According to r2SCAN+SOC, holes in Ga2Ge2O7 [P21/c] has a Seebeck coefficient at 600 K and a carrier concentration of 1e+18 cm⁻³ of 838 μV K⁻¹, a Seebeck coefficient at 600 K and a carrier concentration of 1e+19 cm⁻³ of 640 μV K⁻¹, a Seebeck coefficient at 600 K and a carrier concentration of 1e+20 cm⁻³ of 442 μV K⁻¹ and a Seebeck coefficient at 600 K and a carrier concentration of 1e+21 cm⁻³ of 243 μV K⁻¹.